First-principles data

C2H6 adsorbed on Rh(100)
functional: detailed balance with unit sticking on rev-vdW-DF2
remark: this method missed its lab check on binding energies
log10(kd/s⁻¹) for desorption at 200 °C: 11.1
log10(kd/s⁻¹) for desorption at 300 °C: 11.5
log10(kd/s⁻¹) for desorption at 400 °C: 11.8